- 4H-SiC, substitutional Mg on the Si site, 4H polytype, charge +1, spin 3/2, on the quasi-cubic site of Si, about C3v symmetry, nucleus: C with 4 Si at 1.90 to 1.92 Å, 3.15 Å from the atom with the most spin: r2SCAN on HSE06 geometries (remark: in a test radical the isotropic part was over 25% off the all-electron value) ¹³C isotropic hyperfine parameter a$_{iso}$ 3.78 MHz, b(¹³C) (where A∥ = a + 2b) -1.05 MHz